Calculated properties

PBEsol on r2SCAN geometries run on AlCTi2 in P63/mmc, no. 194, interstitial gold diffusion (remark: not checked against measurements) finished: migration barrier within the (001) plane = 0.28 eV, upper bound on the 3D migration barrier = 8.57 eV, solution energy at the highest saddle point, relative to bulk Au = 0.45 eV
DFT-r2SCAN run on monoclinic HfO2 in P21/c, no. 14, tin–lanthanum defect pair (Sn_Hf–La_Hf), net charge -1 e (remark: such values missed their lab check, which had only other elements) finished: initial-state shift in Hf 4f core-electron binding energy (ΔCEBE) from its perfect-crystal value, for a single atom 2.9 Å from the defect center = -0.44 eV, initial-state shift in Hf 4f core-electron binding energy (ΔCEBE) from its perfect-crystal value, for a single atom 3.1 Å from the defect center = -0.24 eV, initial-state shift in Hf 4f core-electron binding energy (ΔCEBE) from its perfect-crystal value, for a single atom 4.6 Å from the defect center = -0.36 eV
optB88-vdW//rev-vdW-DF2 run on the reaction Hf(NH2)CpCl2* → HfCp(NH)Cl2* + H* on Hf/N-terminated HfN(100) (remark: this method puts whole depositions too far uphill) finished: reaction energy relative to isolated adsorbed species, without coadsorbate interactions = -0.20 eV
DFT-HSE06 run on polar orthorhombic (Pca21) HfO2 with Ca on 3.12% of the cation sites and W on 3.12% of the cation sites, fully relaxed, single Hf30CaWO64 SQS (remark: not checked against measurements) finished: lattice parameter a = 5.255 Å, b lattice parameter = 5.039 Å, c-axis lattice constant = 5.069 Å
r2SCAN ΔSCF on r2SCAN+rVV10 geometries run on unpassivated diamond (100) 2×1 with symmetric dimers, Cl atom (in BCl2; bonded to B; one of 2 alike) of reacted BCl3 (split into BCl2 (on C) and Cl (on C)), coverage = 0.99/nm2 (remark: its lab check passed, but had no case like this; other products may be lower) finished: Cl 2p3/2 binding energy (referenced to the vacuum level of the adsorbate-free surface, calibrated to one measured line) = 205.54 eV
DFT-r2SCAN run on GaN, tin–sulfur defect pair (Sn_Ga–S_N), total magnetic moment 0 μB for q = +2 and 1 μB for q = +1, metastable configuration at q = +2 (remark: the pair isn't bound at some charges; such energies were too low in their lab check) finished: vertical absorption energy for exciting an electron from the defect at charge +1 to the conduction band = 0.81 eV, vertical PL energy, valence band hole captured by the defect at q = +1 = 1.56 eV
RPBE//r2SCAN+rVV10 run on α-cristobalite SiO2(101) with 4.9 single silanols per nm², reaction Mg-O-H* + TiCl4 → Mg-O-TiCl3* + HCl (next cycle's ligand exchange; following O-H* + MgCp2 → O-Mg(C5H5)* + CpH and then O-Mg(C5H5)* + H2O → O-Mg(OH)* + CpH; the grafted Mg is bonded to two O and one OH of the surface), 1.63 nm² cell (remark: r2SCAN+rVV10 missed its lab check on barriers; other bonds change too; the reference surface relaxed to a lower form; the starting fragment isn't quite the equation's) finished: energy barrier relative to the adsorbed reactants = 0.47 eV, overall barrier height including desorption, max(Ej − Ei) over all states i and later states j = 0.47 eV
LAK on r2SCAN geometries run on amorphous In-Ga oxide (In:Ga = 1:2), O atom (bonded to 2 In and 1 Ga; 3.27 Å from the defect) at an O vacancy (charge 0; the missing O was bonded to 1 In and 2 Ga; nearest metals Ga at 1.2 Å, In at 2.2 Å, Ga at 2.6 Å, Ga at 2.8 Å and Ga at 3.5 Å) (remark: such values missed their lab check; a learned potential made the glass; the sign means little, as η is near 1) finished: C_Q (e²qQ/h) of ¹⁷O = -3.90 MHz
optB88-vdW//rev-vdW-DF2 run on NiCl2 on Ni(111) (remark: the same calculation in rev-vdW-DF2 missed its lab check) finished: surface binding energy of the adsorbate, Eb (negative if bound) = -3.14 eV, reaction energy of formation from solid nickel, gaseous HCl and gaseous H2 = -1.87 eV
HSE06 on r2SCAN+rVV10 geometries run on Pca2₁ ZrO2 with 6.25% La on cation sites, compensated by vacancies on 1.56% of O sites, ε = 0% (biaxial), (001) film, Zr30La2O63 SQS supercell, uniform P reversal, spacer and polar layers trading places finished: theoretical band gap (at the transition state) = 5.11 eV
RPBE//rev-vdW-DF2 run on reaction Hf(CH3O)(MeCp)2(CH3)(g) + SiH3N(CH3)2(g) → HfSi(s) + 2 cyclo[C(CH2)CHCHCHCH](g) + CH3NCH2(g) + HCHO(g) + 3 H2(g) + CH4(g) (remark: this method missed its lab check, putting depositions too far uphill) finished: reaction energy (electronic) = 5.18 eV, ΔG at 200 °C with each gas at 1 bar = 0.64 eV, ΔG at 300 °C with each gas at 1 bar = -0.16 eV, ΔG at 400 °C with each gas at 1 bar = -0.96 eV
r2SCAN+rVV10 run on rutile-phase TiO2 containing 3 V and 1 Li in place of Ti atoms per 16 formula units, most stable configuration found, cell and ions fully relaxed, P1 symmetry, ideal rutile axes (a ≤ b) (remark: not checked against measurements; functionals disagree on whether it's polar; the cell is polar, so this may be a frozen ferroelectric's response; undoped rutile TiO2 comes out much too soft; includes local shifts around the defects) finished: ionic polarization calculated from formal charges = 17.3 μC/cm2
DFT-r2SCAN run on interstitial H in amorphous In-Ta oxide (In:Ta = 5:1), charge -1, as a hydroxyl whose O is bonded to In at 2.12 Å, In at 2.12 Å, with the next O 1.58 Å from H (remark: a learned potential made the glass; this method's wavenumbers just missed their lab check) finished: O-H stretching vibration wavenumber without anharmonic correction = 3021 cm^-1, r(O–H) = 0.996 Å, net charge on H by Bader partitioning = 0.59 e
RPBE//rev-vdW-DF2 run on CH2 adsorbed on Ru(0001) precovered with 2.5 acac per nm², 1.59 nm² cell, acac: acetylacetonate (remark: the same calculation in rev-vdW-DF2 missed its lab check on clean surfaces; the clean surface's cell may differ in width) finished: change in adsorbate binding energy from the clean surface (positive = weakened, negative = strengthened) = 0.54 eV
DD-PBE0 on HSE06 geometries run on InP, vacancy–oxygen defect pair (Va_In–O_P), charge -1, spin 1/2, about Cs symmetry, nucleus: In with 4 P at 2.55 to 2.57 Å, 2.55 Å from the atom with the most spin (remark: the isotropic part lacks core polarization) finished: isotropic hyperfine coupling constant a_iso for ¹¹⁵In = -89.1 MHz, ¹¹⁵In anisotropic HF coupling A_aniso (A∥ = A_iso + 2A_aniso) = -1.49 MHz
DFT-r2SCAN run on a-InGaZnO4 (low density, 5.53 g/cc), Ga atom (bonded to 4 O; 3.83 Å from the defect) at an O vacancy holding one H (charge -1; as H on metal; the missing O was bonded to 1 Ga and 2 Zn; nearest metals Zn at 1.2 Å, Zn at 1.8 Å, Ga at 1.9 Å, Zn at 3.3 Å and Ga at 3.8 Å) (remark: not checked against measurements; a learned potential made the glass; it may ionize in a larger cell; metals trap two of the electrons, and in HSE06 such forms are almost never as stable as charge +1; without the cell's charged background, about 0.2 eV higher per unit of positive charge; with the core hole its sign may differ) finished: Ga 1s binding energy shift without final-state effects, relative to the Ga average in the defect-free film = -0.08 eV, Ga 1s binding energy shift in the initial-state approximation, relative to the same atom without the defect = -0.03 eV